DFT results

We ran PBEsol+SOC on hexagonal ScHf3Ti2 (P-62m, no. 189) (remark: doubtful: it includes the strain energy of another functional's geometry) and found that its enthalpy of formation is 0.03 eV atom⁻¹.
When cubic MgHfF6 (Fm-3m, no. 225) is calculated with PBEsol, the enthalpy of formation is -3.76 eV atom⁻¹.
When monoclinic Rb4K4Se3S (Pm, no. 6) is calculated with optB88-vdW (remark: doubtful: it includes the strain energy of another functional's geometry), the enthalpy of formation is -1.23 eV atom⁻¹.
We ran HSE06 on orthorhombic Ta5Nb3Au2 (Amm2, no. 38) and found that its enthalpy of formation is -0.07 eV atom⁻¹.
We ran PBEsol on trigonal Fe2In3 (P-3m1, no. 164) and found that its enthalpy of formation is 0.13 eV atom⁻¹.
When tetragonal Mg6AuZn (I4/mmm, no. 139) is calculated with PET-OMat-S (machine-learned potential), the enthalpy of formation is -0.18 eV atom⁻¹.
We ran HSE06 on triclinic GaAsSSe3 (P1, no. 1) and found that its enthalpy of formation is -0.30 eV atom⁻¹.
We ran r²SCAN on monoclinic BaPdSe2O6 (C2/c, no. 15) and found that its enthalpy of formation is -1.39 eV atom⁻¹.
When cubic CaTiF6 (Fm-3m, no. 225) is calculated with r²SCAN+rVV10+SOC, the enthalpy of formation is -3.93 eV atom⁻¹.
When tetragonal Hf2TiC3 (I4/mmm, no. 139) is calculated with PBEsol, the enthalpy of formation is -0.93 eV atom⁻¹.
We ran LDA on monoclinic HfZrS3Se (Cm, no. 8) (remark: doubtful: it includes the strain energy of another functional's geometry) and found that its enthalpy of formation is -1.59 eV atom⁻¹.
We ran LDA on monoclinic P2Te2O7 (C2/m, no. 12) and found that its enthalpy of formation is -1.41 eV atom⁻¹.
We ran LDA on cubic HfPtNiZn (F-43m, no. 216) and found that its enthalpy of formation is -0.67 eV atom⁻¹.
When hexagonal RbAlPH (P63mc, no. 186) is calculated with SCAN, the enthalpy of formation is -0.60 eV atom⁻¹.
We ran r²SCAN+D3(BJ) on Rb2NaRhI6 (P-3m1) and found that its enthalpy of formation is -1.31 eV atom⁻¹.
When triclinic In2AlGaSe4 (P1, no. 1) is calculated with LDA, the enthalpy of formation is -0.52 eV atom⁻¹.
When tetragonal MoNi2Ru (P4/mmm, no. 123) is calculated with r²SCAN, the enthalpy of formation is 0.14 eV atom⁻¹.
We ran PET-OMat-S (machine-learned potential) on rhombohedral NaTlSe2 (R3m, no. 160) and found that its enthalpy of formation is -0.49 eV atom⁻¹.
We ran WC on Ba2CaMgZn2Se6 (C2/m) (remark: doubtful: it includes the strain energy of another functional's geometry) and found that its enthalpy of formation is -1.46 eV atom⁻¹.
When LuCoSi (P4/nmm) is calculated with HSE06, the enthalpy of formation is -0.65 eV atom⁻¹.
We ran optB88-vdW on trigonal BaLaCd2Zn2 (P-3m1, no. 164) and found that its enthalpy of formation is -0.37 eV atom⁻¹.
We ran r²SCAN on MgAu2ZnAl (P3m1) and found that its enthalpy of formation is -0.43 eV atom⁻¹.
When tetragonal Mg2LaPtGa (I4mm, no. 107) is calculated with PET-MAD-S 1.6 (machine-learned potential), the enthalpy of formation is -0.76 eV atom⁻¹.
We ran PBEsol on Sn3GeSi2 (P-1) (remark: doubtful: it relaxed to a cell whose proportions differ from the given one's by over 8%) and found that its enthalpy of formation is 0.10 eV atom⁻¹.
We ran PET-OMat-S (machine-learned potential) on rhombohedral RuPtNiSi3 (R3m, no. 160) and found that its enthalpy of formation is -0.29 eV atom⁻¹.
We ran vdW-DF-C09 on hexagonal LaCuAs (P-6m2, no. 187) and found that its enthalpy of formation is -0.90 eV atom⁻¹.
We ran PBEsol on trigonal SrPtWO6 (P312, no. 149) and found that its enthalpy of formation is -1.91 eV atom⁻¹.
When NiCu2 (P-62m) is calculated with HSE06, the enthalpy of formation is 0.14 eV atom⁻¹.
When monoclinic Sn2Bi2Te5 (Cm, no. 8) is calculated with r²SCAN+SOC, the enthalpy of formation is -0.19 eV atom⁻¹.
When MgSnN2 (Pna21) is calculated with PET-OMAD-S+D3(BJ) (machine-learned potential), the enthalpy of formation is -0.55 eV atom⁻¹.
We ran RPA@r²SCAN on rhombohedral TaSe2H (R3m, no. 160) and found that its enthalpy of formation is -0.82 eV atom⁻¹.
When MgHgSi2Sb4 (I-4) is calculated with PBEsol, the enthalpy of formation is 0.06 eV atom⁻¹.